compound & symmetry & case & method & remark & result \\
\hline
Ru cluster of 5 atoms on the hydroxylated α-Al₂O₃(0001) surface, with 15.3 bridging OH per nm² & - & lowest in energy among the heaped or upright isomers & r2SCAN+rVV10 & the program warned about an electronic state & shortest Ru-Ru distance within the cluster 2.26 Å; shortest distance to a surface H atom 2.13 Å; net Bader charge on the cluster 0.01 e; net Hirshfeld spin moment on the cluster 2.2 μB; adhesion energy against the free cluster frozen in this shape (positive if bound) 2.59 eV \\
HfO2 on GaAs(110) & - & O atom (bonded to 1 Ga at 1.97 Å and 2 Hf at 2.05 to 2.08 Å; 0.6 Å into the amorphous HfO2 from the interface) in a stack & HSE06 & one small model of the interface & intrinsic-atomic-orbital (IAO) charge of O (ground state) -0.75 e \\
dissociation of adsorbed CH₃CHCH₂ into adsorbed CH₃CCH₂ and an adsorbed H atom on Al-terminated γ-TiAl(110) & - & - & rev-vdW-DF2 & - & C-H distance in the transition state (breaking bond) 1.51 Å; magnitude of the transition state's imaginary frequency (rigid slab) 995 cm-1; net Bader charge on the adsorbate in the transition state -1.98 e; zero-point correction to the forward barrier -0.19 eV \\
model SiOCH: methylated a-SiO₂, 2.8 Si-CH₃ nm⁻², 1.4 OH nm⁻² & - & 3-hexyne adsorbed, 1.45 nm² surface unit cell, gas-phase pressure of 10 Pa & transition-state theory on ωB97M-V//r2SCAN+rVV10 & not checked against measurements; one patch of a glass that a learned potential made; the slab may have a lower form & log10 of the equilibrium fractional coverage by the intact molecule, ignoring reactions (250 °C) -5.6 \\
amorphous In-Ga-Zn oxide (In:Ga:Zn = 1:3:2) & - & Zn atom (bonded to 5 O at 2.01 to 2.25 Å), defect-free, quenched sample 4 & r2SCAN with semicore states & such values missed their lab check; a learned potential made the glass; the sign means little, as η is near 1 & quadrupole coupling C_Q of ⁶⁷Zn 20.7 MHz \\
e + Zn(NiPr₂) → Zn+ + NiPr₂- + e (ion-pair production, gas phase) & - & - & B2GP-PLYP-D3(BJ)//ωB97X-D3(BJ) & not checked against measurements & thermochemical threshold energy at 0 K 9.10 eV \\
4H-SiC & P63mc & F on C's site next to a vacancy of Si, on the hexagonal site of Si and the quasi-cubic site of C, net spin 1 μB at charge -2 and 0 μB at charge -3, in a metastable form at charge -3 & HISS & such values missed their lab check & vertical photoionization energy (electron release from charge -3) 0.91 eV; vertical emission energy if radiative (hole capture at charge -3) 2.78 eV \\
Bi segregated to a substitutional site at the Σ5 (210)[001] STGB in fcc Cu & - & bismuth at an areal density of one atom per 0.14 nm² of interface, tensile loading normal to the interface at 0 K, no transverse strain allowed, 30-site bicrystal with a minimum width of 3.6 Å and interfaces 12 Å apart & PBEsol & not checked against measurements; usually a few % past an instability & ideal tensile strength (the highest normal stress) 12.2 GPa \\
amorphous InGaZnO₄ with a low mass density of 5.53 g cm⁻³ & - & Ga atom (bonded to 4 O at 1.82 to 1.91 Å), defect-free quenched configuration #4 & r2SCAN with semicore states & such values missed their lab check; a learned potential made the glass & quadrupole coupling C_Q of ⁷¹Ga -20.0 MHz \\
clean CoSi₂(111) with the surface stacking sequence Si/Co/Si & - & C atom (in C4H12NSi; bonded to 3 H and C; one of 2 alike) of reacted SiH3(NEt2) (split into C4H12NSi (on Co and Si) and H (on Co and Si)), adsorbed at an areal density of 0.91/nm² & RPBE ΔSCF on r2SCAN+rVV10 geometries & not checked against measurements; other products may be lower & core-level C 1s binding-energy shift (relative to C bonded to 3 H and C in gaseous SiH3(NEt2), after adding the adsorbate-free surface's work function) -0.65 eV \\
orthorhombic Cu₃Al & Pmmn & aluminum antisite on the copper site paired with copper interstitial, lowest-energy configuration of this type found, a < b & RPBE + dilute-defect thermodynamics & not checked against measurements & effective (Arrhenius) formation energy at 300 °C (stoichiometric crystal) 3.01 eV; effective (Arrhenius) formation energy at 300 °C (0.2 at.% excess Al) 2.82 eV; effective (Arrhenius) formation energy at 300 °C (0.2 at.% excess Cu) 3.20 eV \\
bare W(110) surface & - & one impact of a neutral 15 eV Ar atom, at normal incidence, aiming point 0.1 Å from the center of the largest gap between surface atoms, line of incidence 1.57 and 1.73 Å from two surface W atoms, substrate at 0 K, depths relative to the highest substrate atom, positive into the substrate & r2SCAN molecular dynamics & one trajectory, not a mean & kinetic energy of the projectile (at 1.3 fs) 15.02 eV; kinetic energy of the projectile (at 8.9 fs) 14.94 eV; kinetic energy of the projectile (at 16.6 fs) 14.51 eV; kinetic energy of the projectile (at 24.5 fs) 13.16 eV; kinetic energy of the projectile (at 33 fs) 9.58 eV; kinetic energy of the projectile (at 44.5 fs) 1.40 eV \\
cubic CdTe & F-43m & (111) CTB, rotation-type twin, biaxially compressed by 2% in the fault plane, boundary-to-boundary separation 34 Å & HSE06 on r2SCAN geometries & not checked against measurements & calculated band gap without the fault 1.505 eV \\
bare Ru(0001) surface & - & reaction Ru(tmm)(CO)3 → Ru(tmm)(CO)2* + CO* (Ru(tmm)(CO)3 = tricarbonyl(trimethylenemethane)ruthenium) at a full inhibitor layer of 1,2,4-triazole (bound by triazole → C2H3N3*; 3.8 per nm²), 1.57 nm² surface unit cell, gas-phase pressure of 10 Pa & transition-state theory on optB88-vdW//r2SCAN+rVV10 & not checked against measurements; an unconfirmed saddle; the inhibitors move aside, over an unknown barrier; with estimated vibrations & Arrhenius activation energy of the reaction from the adsorbed state (250 °C) 0.93 eV; log10 of the rate constant of the reaction from the adsorbed state in s⁻¹ (250 °C) 3.5; log10 of the reverse rate constant in s⁻¹ (250 °C) 0.2; log10 of the forward rate per site in s⁻¹, ignoring the reverse reaction (250 °C) -3.4 \\
amorphous HfO2 with 6.7 OH per nm² & - & (cyclopentadienyl)tris(dimethylamido)hafnium adsorbed on a full inhibitor layer of bis(dimethylamino)dimethylsilane (bound by SiMe2(NMe2)2 + H* → SiC4H12N* + C2H7N; 1.7 per nm²), 1.19 nm² cell & transition-state theory on optB88-vdW//r2SCAN+rVV10 & not checked against measurements; one patch of a glass that a learned potential made; with estimated vibrations & Arrhenius activation energy of molecular desorption (250 °C) 0.89 eV; log10 of the rate constant of molecular desorption in s⁻¹ (150 °C) 8.4; log10 of the rate constant of molecular desorption in s⁻¹ (250 °C) 10.5; log10 of the rate constant of molecular desorption in s⁻¹ (350 °C) 11.9 \\
the Si adatom on Si-terminated CsCl-type RuSi(111) & - & ideal cut, lowest-energy termination & PBEsol & not checked against measurements; this ideal face wouldn't be stable in equilibrium & effective formation energy (against the bulk, stoichiometric crystal at 300 °C) 0.00 eV \\
gas-phase dipolar dissociation e⁻ + SiCl(NH₃) → SiCl⁻ + NH₃⁺ + e⁻ & - & - & ωB97M-V//ωB97X-D3(BJ) & not checked against measurements & thermochemical threshold energy at 0 K 9.84 eV \\
rhombohedral InSe & - & P in an interstitial position & r2SCAN+rVV10 & the spin is unsure; a lower state may be missing & unpaired electrons (charge +1) 0.0; unpaired electrons (charge 0) 1; unpaired electrons (charge -1) 0.0; local moment on the P atom (charge 0, in its PAW sphere) 0.30 μB \\
bulk wurtzite GaN & - & stress-free & r2SCAN+rVV10 & not checked against measurements & spontaneous polarization normal to (0001) (counted from the layered hexagonal structure) 133.9 μC/cm² \\
a-In–Ga–Zn–O with cation ratio In:Ga:Zn = 2:2:1 & - & Ga atom (bonded to 4 O; 3.46 Å from the defect) at interstitial H (charge +1; as a hydroxyl; nearest metals Zn at 2.4 Å, In at 2.4 Å, Zn at 2.6 Å, Ga at 2.7 Å and Zn at 2.9 Å) & r²SCAN & not checked against measurements; a learned potential made the glass; without the cell's charged background, about 0.2 eV higher per unit of positive charge; with the core hole its sign may differ & initial-state Ga 1s binding-energy shift (relative to its element's mean in the defect-free film) 0.52 eV; initial-state Ga 1s binding-energy shift (relative to the same atom without the defect) 0.15 eV \\
cubic Al₂Ca & Fd-3m & V_Al–V_Ca complex & RPBE & the same calculation in r2SCAN missed its lab check on diffusion in compounds & effective formation energy (stoichiometric crystal at 300 °C) 2.33 eV \\
Pt(MeCp)Me3 adsorbed on bare anatase TiO2(101) & - & intact molecule, surface coverage 0.86 nm^-2 & r2SCAN+rVV10 & - & net Bader charge on the adsorbate 0.05 e; vacuum level shift on adsorption -0.65 eV \\
an intermediate of the gas-phase reaction Hf(CH3O)3Cp + HOSiH2OSiH2OH → Hf(OSiH2OSiH2OH)(CH3O)2Cp + CH3OH & - & singlet, whose only reacting bonds are the old Hf-O and the old H-O and the new Hf-O and the new H-O, off the path; path: direct proton transfer from the second OH; second reactant: a molecular model of a pair of neighbouring silanols; surface modeled: silica & ωB97M-V//ωB97X-D3(BJ) & not checked against measurements & enthalpy at 298 K relative to the separated reactants -104.4 kJ/mol \\
gas-phase ion-pair formation e⁻ + Zr(NMe2)(OH)2 → Zr(NMe2)(OH)⁺ + OH⁻ + e⁻ & - & - & PBE0-D3(BJ)//ωB97X-D3(BJ) & not checked against measurements & thermochemical threshold energy at 0 K 9.62 eV \\
gas-phase dissociative electron attachment e⁻ + dmbd → CH3C(CH2)C(CH2)2⁻ + H & - & parent molecule: 2,3-dimethyl-1,3-butadiene & r2SCAN-D4//ωB97X-D3(BJ) & not checked against measurements & thermochemical threshold energy at 0 K 3.07 eV \\
decomposition of adsorbed cyclo[CH(SiH)CHCHCHCH] to adsorbed cyclo[CH(Si)CHCHCHCH] and adsorbed H on Si-terminated tetragonal MoSi₂(112) & - & - & harmonic transition-state theory on optB88-vdW//rev-vdW-DF2 & the same calculation in rev-vdW-DF2 missed its lab check on barriers; the surface itself rearranges; the barrier may be too low, as DFT didn't follow the whole path & log10 of the forward rate constant in s⁻¹ (200 °C) 6.0; log10 of the forward rate constant in s⁻¹ (300 °C) 7.4; log10 of the forward rate constant in s⁻¹ (400 °C) 8.4; log10 of the backward rate constant in s⁻¹ (300 °C, per site at unit coverages) 6.2 \\
Cl-covered Si(001)-2×1 & - & reaction Ge2H6(g) + Cl* → GeH3* + GeH3Cl(g) (exchange with a surface group; the two bonds swap partners) at a surface Si atom, 2.36 nm² cell & r2SCAN+rVV10 & not checked against measurements & adsorption energy before reaction (negative if bound) -0.22 eV; reaction energy (from the separated reactants to the separated products, at the best site found) 0.10 eV \\
c-In₂O₃ & - & Sn on the In site, In site with S₆ symmetry, charge state +1, free-carrier scattering neglected, defect concentration 1 × 10²⁰ cm⁻³ & PBEsol (partly with r2SCAN force constants) + T-matrix and Boltzmann transport & the same calculation in r2SCAN missed its lab check on dopants that give free carriers; the defect's scattering is probably a little low & mean phonon-defect scattering rate (0.5 THz) 0.0021 ns⁻¹; mean phonon-defect scattering rate (1 THz) 0.031 ns⁻¹; mean phonon-defect scattering rate (1.5 THz) 0.16 ns⁻¹; mean phonon-defect scattering rate (2 THz) 0.51 ns⁻¹; mean phonon-defect scattering rate (3 THz) 6.4 ns⁻¹; mean phonon-defect scattering rate (4 THz) 10 ns⁻¹ \\
clean GaN (10-10) & - & reaction Be (adatom) + Ga (top layer) → Be (top layer) + Ga (adatom) (an adatom's exchange into the top layer), 1.32 nm² supercell & r2SCAN+rVV10 & not checked against measurements & activation barrier 0.47 eV; reverse barrier 2.33 eV \\
aqueous conversion of [Co(CHO2)(H2O)5]⁺ (octahedral, quartet, ligand bound by 1 carboxyl O) to [Co(CHO2)(H2O)4]⁺ (octahedral, quartet, ligand bound by 2 carboxyl O) & - & balanced by liquid water; ligand, in any protonation state: formate & r2SCAN-D4/SMD//B3LYP-D4 with no outer waters & not checked against measurements & standard Gibbs energy change at 25 °C 6.3 kJ/mol \\
reaction Ti(C6H6)2* → Ti(cyclo[CCHCHCHCHCH])(C6H6)* + H* on Si-terminated C54-TiSi2(111) & - & - & r2SCAN+rVV10//rev-vdW-DF2 & the same calculation in rev-vdW-DF2 missed its lab check & activation barrier from the adsorbed reactant 0.61 eV; energy of the transition state relative to the gas-phase reactant -0.55 eV \\
gas-phase dissociative ionization e⁻ + In(NMe2)2 → In(NMe2)⁺ + NMe2 + 2 e⁻ & - & - & PBE0-D3(BJ)//ωB97X-D3(BJ) & not checked against measurements & thermochemical threshold energy at 0 K 7.34 eV \\